Q: What does DD-PBE0 on HSE06 geometries give for Re on Mg's site in MgO (space group Fm-3m) (charge +2, spin 3/2, about Oh symmetry, nucleus: Mg with 6 O at 2.05 to 2.15 Å, 3.04 Å from the atom with the most spin, mean of 12 alike) (remark: the isotropic part lacks core polarization)?
A: The A_iso(²⁵Mg) is -0.45 MHz and the ²⁵Mg axial hyperfine parameter b (A∥ = a + 2b) is -0.15 MHz.